First-principles data

compound	symmetry	case	theory	remark	result
(0 0 1) tetragonal ordered Mg₀.₂Cd₀.₈Te surface	I-4m2	a half-occupied layer of Cd termination above Te, Cd, Te, Cd, Te and Cd, from the bulk band edges	r2SCAN+rVV10	-	valence band maximum below the vacuum level 5.41 eV
ThCr2Si2-type SrPd₂Sb₂	I4/mmm	V_{Sr}⁰ defect, Sr-rich	r2SCAN meta-GGA	-	defect formation enthalpy ΔHf 3.58 eV
orthorhombic SrCaSi	Pnma	Caᵢ defect	r2SCAN with HSE06 band edges	-	double donor level (+2/+1) above Ev 0.83 eV; double donor level (+2/+1) below Ec 0.03 eV; donor level (+1/0) above Ev 0.85 eV; donor level (+1/0) below Ec 0.01 eV
rhombohedral KScO₂	R-3m	C_{O} defect	HSE06 hybrid DFT	further charges may be stable	transition level (+4/0) above Ev 2.45 eV; transition level (+4/0) below Ec 2.91 eV; acceptor level (0/-1) above Ev 3.35 eV; acceptor level (0/-1) below Ec 2.01 eV; double acceptor level (-1/-2) above Ev 3.93 eV; double acceptor level (-1/-2) below Ec 1.44 eV
orthorhombic Ba₂OSe	Pmn2₁	V_{Ba} defect, site 2a: 0 0.07 0	HSE06 hybrid DFT	-	transition level (+2/0) above Ev 0.41 eV; transition level (+2/0) below Ec 2.49 eV; transition level (0/-2) above Ev 0.92 eV; transition level (0/-2) below Ec 1.98 eV
wurtzite gallium nitride	P6₃mc	nearest-neighbor Sn_{Ga}–Sn_{Ga} pair	r2SCAN meta-GGA	-	lowest energy found at a separation of 4.5 Å relative to the nearest-neighbor pair (charge state +2) -0.19 eV
tetragonal Mg₂CdZnS₄	I-42m	Li_{Zn} defect	r2SCAN with HSE06 band edges	-	acceptor level (0/-1) above Ev 0.82 eV; acceptor level (0/-1) below Ec 2.64 eV
rhombohedral K₄BeP₂	R-3m	O_{P} defect	r2SCAN+rVV10 with HSE06 band edges	-	donor level (+1/0) above Ev 1.52 eV; donor level (+1/0) below Ec 0.36 eV
weberite-type Y₃TaO₇	C222₁	Taᵢ defect	r2SCAN with HSE06 band edges	-	0–0 transition energy for hole capture starting from charge state +1 3.35 eV; reorganization energy for hole capture by the q = +1 defect 0.82 eV; mean phonon energy Eph for capture of a hole by the +1 charge state 62 meV; lower bound on the Huang–Rhys factor S for hole capture in charge state +1 13.3; classical activation barrier to radiationless hole capture at a centre of charge +1 1.94 eV; PL peak position for radiative hole capture by the +1 charge state 2.53 eV
(2 0 -1) monoclinic Cu₂MgIn₂S₅ surface	Cm	a half-occupied layer of Cu termination above S, from the bulk band edges	r2SCAN meta-GGA	-	CBM depth below vacuum 5.26 eV
(0 0 1) tetragonal Sc₃Pt₂Au surface	P4/mmm	a half-occupied layer of Au termination above Sc	r2SCAN meta-GGA	-	scalar surface stress ½ Tr f (positive if tensile) 1.2 N/m
(1 1 0) tetragonal Rh₂WO₆ surface	P4₂/mnm	O (out of 3 O) termination above 2 O (out of 3 O) and Rh₄W₂O₆	r2SCAN meta-GGA	-	vacuum work function 6.21 eV